Simulation summary

- Ag<sub>4</sub>PbHgZn<sub>4</sub>(AsO<sub>4</sub>)<sub>6</sub> in C2: DFT (r2SCAN) calculated density 6.36 g/cm3, formation energy with respect to competing phases 7 meV atom⁻¹, energy of cohesion 3.85 eV per atom
- W14Os3Ir15 in Pm: DFT (r2SCAN) calculated density 21.18 g/cm3, formation energy with respect to competing phases 8 meV atom⁻¹, energy of cohesion 7.87 eV per atom, DOS(E<sub>F</sub>) 0.51 per eV per atom
- FeCoSb in I4/m: DFT (r2SCAN) calculated density 7.30 g/cm3, formation energy with respect to competing phases 327 meV atom⁻¹, energy of cohesion 3.82 eV per atom, DOS(E<sub>F</sub>) 0.38 per eV per atom
- In<sub>15</sub>MoO<sub>24</sub> in C2: DFT (r2SCAN) calculated density 6.98 g/cm3, formation energy with respect to competing phases 22 meV atom⁻¹, energy of cohesion 4.58 eV per atom, DOS(E<sub>F</sub>) 0.12 per eV per atom
- CsGd<sub>2</sub>Ru<sub>8</sub>Si<sub>4</sub>As<sub>4</sub> in P4/mmm: DFT (r2SCAN) calculated density 6.58 g/cm3, formation energy with respect to competing phases 99 meV atom⁻¹, energy of cohesion 5.37 eV per atom, DOS(E<sub>F</sub>) 0.29 per eV per atom
- Ca5V3O13 in P-1: r2SCAN+U calculated density 3.32 g/cm3, formation energy with respect to competing phases -12 meV atom⁻¹
- MgNi<sub>26</sub>Pd<sub>2</sub>In<sub>8</sub>Ga<sub>3</sub>N<sub>8</sub> in Pm: DFT (r2SCAN) calculated density 8.79 g/cm3, formation energy with respect to competing phases 95 meV atom⁻¹, energy of cohesion 4.25 eV per atom, DOS(E<sub>F</sub>) 0.31 per eV per atom
- cubic NaWO<sub>3</sub>: DFT (r2SCAN) calculated density 7.27 g/cm3, formation energy with respect to competing phases 4 meV atom⁻¹, energy of cohesion 5.80 eV per atom, DOS(E<sub>F</sub>) 0.19 per eV per atom
- Ba<sub>2</sub>Mg<sub>4</sub>Mn<sub>2</sub>Rh<sub>3</sub>Pd<sub>4</sub> in R-3m: r2SCAN+rVV10 calculated density 6.59 g/cm3, energy of cohesion 4.09 eV per atom, DOS(E<sub>F</sub>) 0.422 per eV per atom
- La<sub>2</sub>WO<sub>6</sub> in P2<sub>1</sub>2<sub>1</sub>2<sub>1</sub>: DFT (r2SCAN) calculated density 6.69 g/cm3, formation energy with respect to competing phases 22 meV atom⁻¹, energy of cohesion 6.91 eV per atom
- L21 Co<sub>2</sub>HfSi: DFT (r2SCAN) calculated density 10.39 g/cm3, formation energy with respect to competing phases 70 meV atom⁻¹, energy of cohesion 5.69 eV per atom, DOS(E<sub>F</sub>) 0.17 per eV per atom
- CaCoAs<sub>2</sub>O<sub>7</sub> in P2<sub>1</sub>/c: r2SCAN+U calculated density 4.16 g/cm3, formation energy with respect to competing phases 11 meV atom⁻¹
- Ba<sub>3</sub>ScTi<sub>2</sub>O<sub>9</sub> in Cmcm: DFT (r2SCAN) calculated density 5.51 g/cm3, energy of cohesion 6.32 eV per atom
- AgBi<sub>16</sub>Zr<sub>15</sub>O<sub>56</sub> in P1: DFT (r2SCAN) calculated density 7.26 g/cm3
- RbCuTe in P4/nmm: r2SCAN+rVV10 calculated density 5.36 g/cm3, formation energy with respect to competing phases 96 meV atom⁻¹, energy of cohesion 3.08 eV per atom
- LuIn<sub>3</sub>O<sub>6</sub> in P1: DFT (r2SCAN) calculated density 7.67 g/cm3, formation energy with respect to competing phases 16 meV atom⁻¹, energy of cohesion 5.19 eV per atom
- Ge<sub>2</sub>As<sub>2</sub>Te<sub>5</sub> in R3m: rev-vdW-DF2 calculated density 6.09 g/cm3, DOS(E<sub>F</sub>) 0.042 per eV per atom; vs experimental value: Ge2As2Te5 (trigonal, P-3m1): density 6.3 g/cm³ (X-ray density)
- CuS<sub>2</sub>O<sub>7</sub> in C2/c: r2SCAN+U+rVV10 calculated density 3.20 g/cm3, formation energy with respect to competing phases -28 meV atom⁻¹
- YBi<sub>7</sub>O<sub>12</sub> in P1: DFT (r2SCAN) calculated density 8.42 g/cm3, formation energy with respect to competing phases 49 meV atom⁻¹, energy of cohesion 4.25 eV per atom
- Ti<sub>3</sub>AlB<sub>4</sub>N<sub>2</sub> in P6<sub>3</sub>/mmc: DFT (r2SCAN) calculated density 4.62 g/cm3, formation energy with respect to competing phases 108 meV atom⁻¹, energy of cohesion 6.47 eV per atom, DOS(E<sub>F</sub>) 0.17 per eV per atom
- KB<sub>5</sub>C in P4mm: r2SCAN+rVV10 calculated density 2.51 g/cm3, formation energy with respect to competing phases -62 meV atom⁻¹, energy of cohesion 5.94 eV per atom
- Zr<sub>36</sub>Au<sub>17</sub>C<sub>18</sub>P in P-6m2: DFT (r2SCAN) calculated density 9.36 g/cm3, formation energy with respect to competing phases 82 meV atom⁻¹, energy of cohesion 6.38 eV per atom, DOS(E<sub>F</sub>) 0.75 per eV per atom
- LiLa<sub>4</sub>Au<sub>2</sub>As<sub>8</sub> in P1: DFT (r2SCAN) calculated density 7.28 g/cm3, formation energy with respect to competing phases 16 meV atom⁻¹, energy of cohesion 4.21 eV per atom, DOS(E<sub>F</sub>) 0.36 per eV per atom
- LiRu7 in P-3m1: DFT (r2SCAN) calculated density 10.77 g/cm3, formation energy with respect to competing phases 40 meV atom⁻¹, energy of cohesion 5.67 eV per atom, DOS(E<sub>F</sub>) 0.77 per eV per atom